Relaxed structures from a DFT study of these cases:
- an O vacancy with added 2 H near the interface of Al2O3 on GaN(0001)
- an O vacancy near the interface of Al2O3 on GaN(0001)

They can include metastable forms and reference structures, such as a clean host or a free molecule. Learned potentials proposed many of the starting structures, and made any amorphous part.

A periodic cell (Al52Ga75H6N75O78), relaxed in HSE06:
286
Lattice="11.4785 0 0 -0.4415 11.47 0 -0.3313 -0.3754 23.6772" pbc="T T T"
N 7.856 5.5 0.046
N 0.794 10.088 0.035
N 8.739 2.454 0.112
N 2.531 4.005 0.092
N 10.949 4.792 0.099
N 6.537 0.173 0.238
N 0.336 1.69 0.195
N 4.746 6.266 0.163
N 6.96 8.553 0.154
N 3.904 9.364 0.187
N 1.682 7.066 0.258
N 10.04 7.836 0.304
N 9.152 10.884 0.298
Ga 5.157 1.487 0.671
Ga 2.159 2.195 0.7
Ga 7.354 3.739 0.666
Ga 2.543 10.627 0.738
Ga 10.474 3.02 0.753
Ga 4.314 4.472 0.752
Ga 1.215 5.244 0.787
Ga 9.576 6.001 0.792
Ga 6.551 6.749 0.768
Ga 3.48 7.571 0.814
Ga 0.339 8.36 0.833
Ga 5.666 9.829 0.823
Ga 10.966 11.34 0.794
Ga 8.299 0.734 0.851
Ga 8.679 9.081 0.891
N 5.18 1.452 2.668
N 2.11 2.211 2.676
N 10.499 2.984 2.715
N 7.392 3.738 2.678
N 4.305 4.501 2.719
N 1.223 5.272 2.738
N 6.524 6.796 2.733
N 2.537 10.632 2.709
N 10.952 11.386 2.741
N 8.284 0.703 2.781
N 9.609 6.023 2.751
N 3.434 7.571 2.756
N 0.35 8.341 2.772
N 8.717 9.099 2.815
N 5.643 9.864 2.763
Ga 3.428 0.946 3.341
Ga 5.637 3.226 3.331
Ga 6.503 0.196 3.364
Ga 0.349 1.712 3.352
Ga 8.725 2.497 3.364
Ga 2.545 3.989 3.355
Ga 10.939 4.76 3.379
Ga 7.837 5.509 3.353
Ga 4.759 6.282 3.357
Ga 1.669 7.052 3.387
Ga 10.054 7.81 3.384
Ga 6.948 8.577 3.402
Ga 3.864 9.366 3.366
Ga 0.793 10.123 3.398
Ga 9.175 10.895 3.391
N 6.51 0.196 5.319
N 3.417 0.953 5.308
N 0.343 1.714 5.317
N 8.738 2.487 5.328
N 5.636 3.239 5.3
N 2.536 4.001 5.322
N 10.94 4.765 5.338
N 7.842 5.532 5.312
N 4.752 6.303 5.316
N 1.659 7.057 5.341
N 10.055 7.822 5.34
N 6.955 8.602 5.348
N 3.858 9.371 5.323
N 0.779 10.124 5.347
N 9.178 10.899 5.342
Ga 5.18 1.463 5.947
Ga 7.401 3.753 5.945
Ga 4.308 4.516 5.929
Ga 6.523 6.809 5.948
Ga 3.426 7.582 5.948
Ga 11.383 -0.062 5.979
Ga 8.281 0.699 5.953
Ga 2.099 2.222 5.971
Ga 10.505 2.985 5.976
Ga 1.22 5.277 5.985
Ga 9.606 6.036 5.958
Ga 0.338 8.337 5.978
Ga 8.735 9.109 5.959
Ga 5.624 9.884 5.955
Ga 2.541 10.645 5.971
N -0.086 -0.06 7.938
N 8.28 0.694 7.912
N 5.167 1.47 7.903
N 2.091 2.232 7.942
N 10.517 2.987 7.946
N 7.407 3.759 7.899
N 4.307 4.533 7.884
N 9.603 6.035 7.913
N 6.53 6.833 7.897
N 3.419 7.593 7.901
N 0.336 8.338 7.936
N 8.747 9.119 7.909
N 5.616 9.9 7.907
N 2.529 10.652 7.927
N 1.214 5.285 7.963
Ga 6.503 0.215 8.55
Ga 8.736 2.476 8.528
Ga 5.632 3.255 8.496
Ga 7.836 5.549 8.546
Ga 4.758 6.325 8.498
Ga 6.965 8.638 8.507
Ga 3.852 9.376 8.547
Ga 3.409 0.958 8.575
Ga 0.342 1.702 8.621
Ga 2.562 4.011 8.556
Ga 10.91 4.782 8.595
Ga 1.67 7.082 8.571
Ga 10.043 7.813 8.554
Ga 0.776 10.118 8.586
Ga 9.184 10.906 8.56
N 5.638 3.266 10.435
N 4.768 6.348 10.43
N 6.969 8.694 10.44
N 6.471 0.259 10.512
N 3.378 0.968 10.548
N 8.749 2.481 10.465
N 2.599 4.024 10.535
N 7.802 5.555 10.509
N 10.027 7.789 10.497
N 3.835 9.382 10.496
N 0.781 10.079 10.548
N 9.208 10.923 10.507
N 0.341 1.684 10.628
N 10.894 4.797 10.589
N 1.682 7.08 10.554
Ga 7.408 3.741 11.036
Ga 5.136 1.534 11.112
Ga 10.473 2.978 11.147
Ga 4.397 4.579 11.071
Ga 1.239 5.284 11.069
Ga 6.508 6.898 11.067
Ga 3.467 7.597 11.135
Ga 8.75 9.148 11.069
Ga 5.612 9.93 11.081
Ga 8.277 0.701 11.161
Ga 2.094 2.268 11.204
Ga 0.296 8.3 11.16
Ga 2.523 10.634 11.185
Ga -0.085 -0.146 11.279
Ga 9.514 6.065 11.268
H 8.297 0.646 12.698
O 6.564 7.42 12.83
O 4.768 2.011 12.935
O 7.385 3.349 12.858
O 4.913 4.755 12.911
O 1.244 5.202 12.935
O 9.014 9.048 12.904
O 5.28 9.958 12.895
O 3.825 7.425 12.957
O 0.066 8.012 13.024
O 1.916 2.554 13.116
O 10.448 3.064 13.062
O 8.977 6.178 13.108
O -0.268 10.828 13.092
O 2.556 10.872 13.059
Al 8.137 7.721 13.653
Al 5.758 3.333 13.756
Al 0.54 3.714 13.818
Al 5.295 8.369 13.844
Al 8.793 2.902 13.903
Al 4.185 5.998 13.936
Al 0.622 6.593 13.898
Al 10.538 9.304 13.995
Al 4.131 10.827 13.998
Al 3.36 2.177 14.089
Al 1.139 11.2 14.305
O 8.734 1.31 14.722
O -0.401 5.381 14.692
Al 9.302 5.76 14.921
H 1.7 7.219 14.865
O 6.99 8.634 14.87
O 5.589 0.455 14.957
O 4.255 3.451 14.982
H 2.982 5.539 14.971
O 4.228 9.377 15.013
O 3.157 0.705 15.109
O 5.151 6.889 15.061
O 9.604 7.645 15.083
O 0.483 0.861 15.196
O 6.776 2.933 15.207
O 9.032 4.014 15.2
O 0.743 9.701 15.215
O 9.495 10.258 15.215
Al 10.21 0.509 15.372
O 0.873 3.425 15.535
Al 7.097 1.12 15.57
O 7.53 5.906 15.679
Al 8.034 9.611 15.951
Al 6.555 7.325 16.152
Al 7.517 4.182 16.329
Al -0.118 4.782 16.448
Al 2.403 6.373 16.418
Al 4.56 0.819 16.494
O 7.311 11.07 16.546
Al 0.572 1.994 16.685
Al 4.366 3.897 16.715
Al 4.052 9.091 16.706
O 2.562 8.117 16.846
Al 1.018 9.123 16.848
O 10.329 1.348 16.893
O 9.778 5.754 16.939
O 0.824 6.114 16.961
Al 9.665 7.527 17.017
O 8.018 8.242 17.09
O 6.193 1.397 17.169
O 3.837 2.309 17.281
O 5.948 4.449 17.356
O 3.301 5.168 17.408
O 5.351 8.029 17.364
O 10.836 8.811 17.403
O 3.986 10.726 17.44
O -0.201 3.462 17.682
O 8.518 3.764 17.805
Al 7.194 0.346 18.07
O 1.526 1.388 18.117
Al 9.641 2.443 18.082
O 1.576 9.847 18.445
Al 9.099 5.31 18.686
O 8.519 1.164 18.782
Al 3.273 2.299 18.952
O 9.738 7.177 18.976
Al 5.078 7.655 19.078
Al 10.295 9.267 19.075
Al 1.535 -0.038 19.197
Al 5.897 4.614 19.18
O 5.923 10.777 19.231
O 2.113 3.658 19.342
Al 2.926 5.296 19.333
O -0.623 10.982 19.274
O 4.657 5.992 19.423
O 3.75 8.803 19.395
O 8.699 10.073 19.352
Al 4.103 10.643 19.351
Al 0.287 3.436 19.47
O 1.679 6.63 19.479
O 3.397 0.586 19.597
O 10.579 2.122 19.618
O 10.658 4.913 19.619
Al 1.943 8.43 19.636
Al 9.869 0.452 19.702
O 4.798 3.26 19.664
O 7.539 5.193 19.691
Al -0.179 6.641 19.827
O 6.498 8.085 19.949
Al 7.123 9.671 19.87
O 0.118 8.497 20.072
O 1.578 -0.291 21.125
O 3.054 5.113 21.294
O 3.981 10.609 21.316
O 9.299 0.592 21.428
O 6.722 2.075 21.355
O 0.554 3.606 21.355
Al 5.234 2.936 21.542
O 5.809 4.761 21.535
O 2.043 8.651 21.458
O 3.408 2.271 21.556
O 8.944 3.846 21.599
Al 7.601 5.121 21.635
O 10.814 6.355 21.589
O 7.244 9.74 21.639
Al 3.165 0.445 21.664
O 8.027 6.911 21.73
O 4.826 7.635 21.741
O 10.034 9.257 21.757
Al 0.475 9.582 21.753
Al 8.341 2.119 21.896
Al 2.251 3.635 21.879
Al 10.599 4.536 21.859
Al 6.632 8.055 21.891
Al 4.477 5.883 21.97
Al 3.662 8.997 22.009
Al 9.631 7.527 22.154
Al 8.761 10.455 22.159
H 6.243 -0.229 22.896
H -0.013 1.298 22.853
H 1.337 6.719 22.917
N 3.091 0.509 23.65
N 5.257 2.866 23.659

A periodic cell (Al52Ga75H6N75O78), relaxed in HSE06:
286
Lattice="11.4785 0 0 -0.4415 11.47 0 -0.3313 -0.3754 23.6772" pbc="T T T"
N 7.851 5.503 0.043
N 0.791 10.09 0.033
N 8.737 2.458 0.114
N 2.528 4.016 0.083
N 10.946 4.795 0.095
N 6.533 0.176 0.238
N 0.334 1.694 0.195
N 4.738 6.271 0.165
N 6.953 8.558 0.152
N 3.894 9.366 0.179
N 1.675 7.07 0.261
N 10.031 7.84 0.311
N 9.148 10.892 0.295
Ga 5.153 1.49 0.671
Ga 2.156 2.204 0.697
Ga 7.351 3.743 0.669
Ga 2.539 10.633 0.737
Ga 10.472 3.024 0.757
Ga 4.31 4.476 0.754
Ga 1.21 5.248 0.789
Ga 9.571 6.002 0.794
Ga 6.547 6.752 0.768
Ga 3.472 7.576 0.819
Ga 0.334 8.363 0.838
Ga 5.658 9.832 0.822
Ga 10.964 11.343 0.796
Ga 8.295 0.738 0.855
Ga 8.672 9.088 0.894
N 5.179 1.452 2.667
N 2.11 2.213 2.674
N 10.5 2.985 2.718
N 7.392 3.737 2.679
N 4.304 4.501 2.719
N 1.222 5.272 2.74
N 6.524 6.795 2.734
N 2.536 10.632 2.707
N 10.951 11.385 2.743
N 8.284 0.702 2.784
N 9.609 6.022 2.752
N 3.432 7.571 2.759
N 0.349 8.34 2.775
N 8.716 9.099 2.817
N 5.641 9.863 2.762
Ga 3.426 0.946 3.343
Ga 5.636 3.225 3.333
Ga 6.502 0.194 3.365
Ga 0.349 1.711 3.357
Ga 8.726 2.497 3.369
Ga 2.543 3.989 3.359
Ga 10.939 4.76 3.387
Ga 7.838 5.508 3.359
Ga 4.758 6.282 3.362
Ga 1.667 7.051 3.394
Ga 10.053 7.808 3.391
Ga 6.948 8.576 3.406
Ga 3.862 9.366 3.372
Ga 0.792 10.122 3.403
Ga 9.176 10.893 3.398
N 6.514 0.191 5.318
N 3.418 0.948 5.309
N 0.345 1.708 5.322
N 8.742 2.483 5.331
N 5.639 3.235 5.3
N 2.536 3.998 5.324
N 10.944 4.762 5.345
N 7.849 5.528 5.318
N 4.755 6.299 5.32
N 1.661 7.051 5.346
N 10.059 7.814 5.347
N 3.861 9.365 5.327
N 0.781 10.116 5.349
N 9.182 10.891 5.348
N 6.961 8.597 5.35
Ga 5.183 1.457 5.947
Ga 7.405 3.749 5.948
Ga 4.309 4.51 5.933
Ga 11.389 -0.071 5.988
Ga 8.286 0.692 5.956
Ga 2.101 2.218 5.976
Ga 10.51 2.982 5.987
Ga 1.222 5.273 5.997
Ga 9.613 6.03 5.977
Ga 6.528 6.804 5.952
Ga 3.427 7.575 5.957
Ga 0.342 8.33 5.99
Ga 8.742 9.101 5.972
Ga 5.63 9.878 5.957
Ga 2.54 10.639 5.976
N -0.076 -0.077 7.946
N 8.29 0.683 7.911
N 5.172 1.459 7.9
N 2.096 2.226 7.945
N 7.413 3.752 7.9
N 4.309 4.522 7.885
N 9.616 6.026 7.935
N 6.539 6.824 7.899
N 3.423 7.582 7.911
N 0.345 8.324 7.947
N 8.76 9.104 7.924
N 5.627 9.889 7.907
N 2.529 10.64 7.93
N 10.525 2.982 7.956
N 1.22 5.279 7.973
Ga 6.511 0.206 8.546
Ga 8.741 2.467 8.529
Ga 5.637 3.245 8.494
Ga 4.768 6.312 8.496
Ga 6.974 8.627 8.516
Ga 3.861 9.371 8.543
Ga 3.413 0.947 8.571
Ga 0.347 1.687 8.624
Ga 2.564 4.006 8.571
Ga 10.926 4.774 8.627
Ga 7.843 5.54 8.555
Ga 1.673 7.07 8.597
Ga 10.061 7.802 8.587
Ga 0.781 10.096 8.612
Ga 9.193 10.894 8.568
N 5.643 3.252 10.431
N 4.785 6.329 10.424
N 6.982 8.681 10.45
N 6.483 0.249 10.504
N 3.382 0.951 10.537
N 8.753 2.469 10.462
N 2.602 4.014 10.548
N 7.811 5.542 10.515
N 10.055 7.775 10.538
N 3.851 9.382 10.486
N 9.217 10.909 10.514
N 0.346 1.659 10.623
N 10.919 4.784 10.633
N 1.696 7.066 10.581
N 0.788 10.04 10.578
Ga 7.411 3.727 11.037
Ga 5.14 1.516 11.098
Ga 10.478 2.951 11.146
Ga 4.403 4.563 11.07
Ga 6.517 6.885 11.081
Ga 3.489 7.595 11.106
Ga 8.767 9.135 11.08
Ga 5.624 9.925 11.081
Ga 8.285 0.69 11.162
Ga 2.098 2.25 11.193
Ga 1.266 5.283 11.154
Ga 2.53 10.621 11.184
Ga -0.074 -0.171 11.29
Ga 9.523 6.05 11.289
Ga 0.32 8.259 11.267
H 8.3 0.631 12.699
O 6.565 7.433 12.842
O 4.761 1.975 12.918
O 7.375 3.313 12.854
O 4.923 4.739 12.914
O 3.92 7.452 12.899
O 9.037 9.041 12.917
O 5.294 9.986 12.896
O 1.375 5.193 13.02
O 1.9 2.505 13.094
O 10.439 2.995 13.053
O 8.904 6.172 13.096
O -0.26 10.789 13.105
O 2.56 10.865 13.057
O 0.112 7.925 13.15
Al 8.134 7.731 13.654
Al 5.744 3.297 13.752
Al 0.528 3.709 13.78
Al 5.297 8.393 13.833
Al 8.787 2.877 13.899
Al 4.179 6.018 13.885
Al 10.56 9.256 14.023
Al 4.134 10.847 13.998
Al 3.343 2.139 14.065
Al 0.77 6.55 14.157
Al 1.144 11.173 14.305
O 10.993 5.255 14.514
H 2.238 7.27 14.533
O 8.731 1.291 14.73
H 3.135 5.346 14.947
Al 9.29 5.735 14.853
O 6.982 8.639 14.877
O 5.592 0.463 14.968
O 4.261 3.359 14.979
O 4.238 9.395 15.014
O 3.161 0.678 15.109
O 5.099 6.898 15.089
O 9.594 7.621 15.073
O 0.499 0.829 15.217
O 6.768 2.926 15.205
O 8.987 4.008 15.194
O 0.753 9.671 15.221
O 9.506 10.246 15.245
Al 10.222 0.505 15.374
O 0.892 3.404 15.491
Al 7.095 1.125 15.579
O 7.545 5.924 15.731
Al 8.022 9.627 15.956
O 0.915 6.256 16.143
Al 2.628 6.47 16.18
Al 6.545 7.338 16.156
Al 7.488 4.184 16.319
Al -0.08 4.788 16.314
Al 4.555 0.85 16.491
O 7.299 11.078 16.561
Al 0.594 2.011 16.672
Al 4.316 3.909 16.681
Al 4.069 9.138 16.711
Al 1.038 9.116 16.849
O 10.337 1.416 16.863
O 9.924 5.772 16.935
O 2.595 8.141 16.865
Al 9.654 7.527 16.974
O 8.024 8.258 17.09
O 6.188 1.417 17.178
O 3.817 2.328 17.294
O 5.906 4.452 17.335
O 3.232 5.213 17.346
O 5.359 8.061 17.368
O 10.864 8.762 17.408
O 3.986 10.758 17.454
O -0.13 3.547 17.649
O 8.526 3.812 17.787
Al 7.185 0.365 18.079
O 1.514 1.408 18.126
Al 9.64 2.483 18.059
O 1.567 9.86 18.442
Al 9.106 5.332 18.68
O 8.523 1.194 18.76
Al 3.29 2.319 18.975
O 9.701 7.172 18.977
Al 5.068 7.668 19.076
Al 10.285 9.283 19.053
Al 1.528 -0.022 19.192
Al 5.884 4.62 19.159
O 5.92 10.793 19.244
O -0.632 10.998 19.246
O 2.128 3.689 19.328
Al 2.9 5.336 19.279
O 1.598 6.638 19.345
O 8.693 10.088 19.337
Al 0.301 3.462 19.447
O 4.633 5.999 19.377
O 3.737 8.81 19.397
Al 4.097 10.655 19.36
O 3.389 0.598 19.606
O 10.585 2.155 19.576
O 10.652 4.926 19.628
Al 1.922 8.439 19.61
Al 9.87 0.481 19.683
O 4.813 3.259 19.67
O 7.524 5.197 19.681
Al -0.229 6.665 19.85
O 6.489 8.094 19.948
Al 7.122 9.678 19.866
O 0.094 8.509 20.069
O 1.567 -0.292 21.119
O 0.553 3.618 21.338
O 3.022 5.165 21.272
O 3.964 10.611 21.316
O 9.305 0.609 21.413
O 6.721 2.08 21.359
O 2.028 8.63 21.437
O 3.397 2.292 21.545
Al 5.236 2.946 21.545
O 5.79 4.777 21.534
O 8.937 3.853 21.593
Al 7.588 5.127 21.628
O 10.802 6.367 21.601
O 7.246 9.748 21.634
Al 3.152 0.457 21.662
O 8.017 6.917 21.727
O 4.817 7.639 21.732
O 10.025 9.264 21.762
Al 0.465 9.581 21.752
Al 8.339 2.128 21.899
Al 2.247 3.665 21.868
Al 10.594 4.539 21.853
Al 6.624 8.064 21.89
Al 4.458 5.894 21.975
Al 3.644 8.995 22
Al 9.614 7.538 22.167
Al 8.759 10.47 22.155
H 6.241 -0.225 22.896
H -0.017 1.301 22.853
H 1.333 6.724 22.92
N 3.086 0.517 23.645
N 5.254 2.871 23.658

A periodic cell (Al52Ga75H6N75O78, charge +1, net moment 1 μB), relaxed in HSE06:
286
Lattice="11.4785 0 0 -0.4415 11.47 0 -0.3313 -0.3754 23.6772" pbc="T T T"
N 7.852 5.494 0.044
N 0.798 10.082 0.035
N 8.741 2.45 0.116
N 2.531 4.001 0.102
N 10.95 4.788 0.108
N 6.539 0.17 0.235
N 0.34 1.685 0.193
N 4.746 6.261 0.161
N 6.958 8.551 0.153
N 3.904 9.359 0.188
N 1.684 7.062 0.26
N 10.038 7.833 0.314
N 9.153 10.88 0.299
Ga 5.158 1.478 0.678
Ga 2.162 2.188 0.707
Ga 7.355 3.732 0.672
Ga 2.545 10.621 0.747
Ga 10.478 3.013 0.759
Ga 4.315 4.47 0.758
Ga 1.217 5.243 0.795
Ga 9.576 5.998 0.798
Ga 6.55 6.748 0.772
Ga 3.482 7.568 0.819
Ga 0.342 8.357 0.837
Ga 5.667 9.829 0.825
Ga 10.969 11.336 0.794
Ga 8.3 0.729 0.854
Ga 8.678 9.08 0.897
N 5.189 1.453 2.669
N 2.122 2.212 2.676
N 10.508 2.984 2.715
N 7.398 3.739 2.674
N 4.315 4.503 2.718
N 1.234 5.275 2.74
N 6.532 6.799 2.732
N 2.548 10.633 2.712
N 10.961 11.386 2.737
N 8.29 0.703 2.78
N 9.616 6.025 2.75
N 3.446 7.574 2.756
N 0.36 8.345 2.771
N 8.723 9.102 2.817
N 5.65 9.868 2.762
Ga 3.438 0.948 3.345
Ga 0.362 1.712 3.349
Ga 5.644 3.227 3.333
Ga 6.511 0.196 3.368
Ga 8.733 2.497 3.358
Ga 2.556 3.99 3.354
Ga 10.949 4.762 3.375
Ga 7.844 5.511 3.35
Ga 4.767 6.285 3.36
Ga 1.681 7.057 3.384
Ga 10.064 7.815 3.381
Ga 6.955 8.582 3.402
Ga 3.875 9.369 3.372
Ga 0.803 10.127 3.398
Ga 9.185 10.9 3.389
N 6.523 0.202 5.323
N 3.434 0.961 5.31
N 0.364 1.72 5.311
N 8.748 2.491 5.317
N 5.648 3.245 5.299
N 2.555 4.008 5.317
N 10.959 4.773 5.33
N 7.857 5.539 5.305
N 4.767 6.311 5.317
N 1.68 7.068 5.333
N 10.075 7.834 5.334
N 6.969 8.613 5.345
N 3.877 9.38 5.328
N 0.8 10.135 5.345
N 9.195 10.911 5.338
Ga 5.195 1.469 5.95
Ga 7.415 3.758 5.93
Ga 4.324 4.524 5.931
Ga 9.624 6.046 5.94
Ga 6.539 6.819 5.936
Ga 3.443 7.592 5.95
Ga 8.751 9.121 5.945
Ga -0.077 -0.055 5.974
Ga 8.294 0.705 5.95
Ga 2.118 2.233 5.969
Ga 10.519 2.988 5.95
Ga 1.243 5.289 5.969
Ga 0.364 8.347 5.966
Ga 5.641 9.892 5.965
Ga 2.56 10.655 5.974
N -0.06 -0.048 7.936
N 8.295 0.703 7.912
N 5.185 1.48 7.909
N 2.118 2.256 7.944
N 10.531 2.989 7.91
N 7.424 3.765 7.883
N 4.329 4.548 7.89
N 1.247 5.307 7.94
N 9.63 6.054 7.894
N 6.557 6.847 7.883
N 3.444 7.61 7.905
N 0.379 8.357 7.921
N 8.769 9.139 7.893
N 5.642 9.909 7.925
N 2.56 10.671 7.933
Ga 8.756 2.489 8.506
Ga 5.652 3.264 8.489
Ga 10.947 4.781 8.529
Ga 7.858 5.554 8.504
Ga 4.788 6.346 8.486
Ga 10.082 7.846 8.506
Ga 7 8.644 8.502
Ga 9.206 10.92 8.548
Ga 6.52 0.231 8.558
Ga 3.429 0.977 8.583
Ga 0.363 1.724 8.593
Ga 2.579 4.04 8.558
Ga 1.698 7.095 8.575
Ga 3.874 9.389 8.558
Ga 0.81 10.134 8.579
N 8.764 2.495 10.445
N 5.659 3.279 10.433
N 4.821 6.376 10.415
N 10.09 7.839 10.44
N 7.025 8.689 10.444
N 6.484 0.278 10.539
N 10.934 4.78 10.491
N 7.842 5.548 10.47
N 3.866 9.4 10.518
N 0.827 10.111 10.547
N 9.237 10.942 10.503
N 3.39 1 10.568
N 0.364 1.726 10.594
N 2.611 4.077 10.553
N 1.72 7.101 10.569
Ga 7.431 3.748 11.017
Ga 4.423 4.612 11.035
Ga 5.663 9.923 11.05
Ga 8.305 0.72 11.144
Ga 5.138 1.566 11.139
Ga 10.486 2.997 11.116
Ga 1.228 5.318 11.099
Ga 9.593 6.072 11.053
Ga 6.57 6.888 11.054
Ga 8.805 9.16 11.068
Ga -0.041 -0.089 11.216
Ga 2.103 2.318 11.193
Ga 3.514 7.603 11.155
Ga 0.348 8.336 11.163
Ga 2.56 10.664 11.208
H 8.357 0.72 12.684
O 7.389 3.37 12.864
O 4.954 4.793 12.855
O 0.861 5.288 12.929
O 9.459 6.291 12.923
O 6.788 7.262 12.851
O 9.108 9.095 12.925
O 5.444 9.836 12.878
O 4.713 2.114 12.971
O 3.974 7.376 12.954
O -0.158 10.984 13.042
O 1.873 2.661 13.089
O 10.408 3.009 13.051
O 0.098 8.132 13.053
O 2.671 10.883 13.111
Al 8.352 7.665 13.634
Al 5.757 3.395 13.703
Al -0.323 6.508 13.692
Al 0.461 3.726 13.837
Al 5.452 8.228 13.824
Al 8.788 2.837 13.861
Al 10.688 9.525 13.893
Al 4.265 10.656 13.924
Al 4.187 5.922 13.978
Al 3.296 2.362 14.115
Al 1.662 -0.114 14.325
O 8.654 1.27 14.732
O 10.856 5.09 14.789
H 2.739 5.995 14.845
O 5.498 0.39 14.928
O 4.091 3.788 14.945
O 7.08 8.529 14.861
O 4.363 9.267 14.993
O 5.23 6.764 15.075
O 9.563 7.35 15.095
O 0.417 0.912 15.164
O 3.034 0.939 15.164
O 6.522 2.882 15.237
O 0.788 9.834 15.201
O 9.542 10.231 15.201
O 8.794 3.851 15.264
Al 9.186 5.545 15.349
H 0.602 6.953 15.335
Al 10.166 0.512 15.387
Al 7.008 1.068 15.534
O 0.993 3.424 15.544
Al 8.06 9.582 15.923
O 7.491 5.787 15.96
Al 6.581 7.288 16.195
Al 7.337 4.013 16.443
Al 2.518 6.435 16.444
Al 4.485 0.825 16.46
Al 0.003 4.722 16.453
O 7.285 11.017 16.5
Al 0.599 1.977 16.672
Al 4.312 3.928 16.724
O 0.838 6.235 16.677
O 2.561 8.171 16.745
Al 4.091 9.097 16.684
Al 1.02 9.187 16.814
O 10.325 1.363 16.89
O 6.163 1.335 17.147
O 9.85 5.687 17.06
Al 9.683 7.486 17.103
O 8.063 8.235 17.085
O 3.834 2.335 17.273
O 3.251 5.193 17.427
O 5.349 7.997 17.368
O 10.853 8.789 17.382
O 3.945 10.723 17.4
O 5.863 4.373 17.465
O -0.154 3.461 17.688
O 8.48 3.717 17.856
Al 7.183 0.292 18.035
O 1.527 1.368 18.107
Al 9.618 2.41 18.09
O 1.564 9.841 18.436
Al 9.067 5.243 18.745
O 8.506 1.112 18.754
Al 3.283 2.294 18.961
O 9.734 7.184 18.995
Al 5.067 7.642 19.094
Al 10.3 9.268 19.072
Al 1.533 -0.044 19.2
O 5.907 10.731 19.197
O 2.105 3.65 19.341
Al 5.859 4.593 19.282
O 8.697 10.054 19.344
Al 4.085 10.628 19.337
O -0.628 10.979 19.259
Al 2.899 5.289 19.385
O 4.62 5.984 19.445
O 1.631 6.618 19.401
O 3.727 8.785 19.355
Al 0.28 3.413 19.491
O 3.395 0.576 19.583
O 10.557 2.11 19.61
O 10.652 4.9 19.638
Al 1.924 8.427 19.628
Al 9.853 0.429 19.701
O 4.766 3.228 19.714
O 7.521 5.181 19.723
Al -0.207 6.641 19.865
O 6.497 8.065 19.946
Al 7.12 9.653 19.868
O 0.112 8.493 20.075
O 1.576 -0.308 21.117
O 3.018 5.12 21.305
O 3.966 10.589 21.298
O 9.29 0.581 21.423
O 6.721 2.07 21.359
O 0.545 3.586 21.362
O 2.04 8.623 21.448
O 5.79 4.752 21.514
O 3.382 2.251 21.573
Al 5.222 2.904 21.58
O 8.942 3.839 21.604
O 10.806 6.349 21.607
O 7.239 9.733 21.633
Al 3.156 0.429 21.677
Al 7.594 5.113 21.671
O 8.024 6.905 21.736
O 4.818 7.63 21.729
O 10.029 9.251 21.758
Al 0.472 9.571 21.763
Al 8.338 2.11 21.905
Al 2.239 3.62 21.901
Al 10.595 4.524 21.881
Al 6.628 8.049 21.897
Al 4.462 5.881 21.974
Al 3.653 8.987 22.016
Al 9.621 7.526 22.171
Al 8.755 10.447 22.164
H 6.246 -0.23 22.893
H -0.009 1.296 22.852
H 1.342 6.716 22.92
N 3.093 0.498 23.654
N 5.255 2.86 23.657
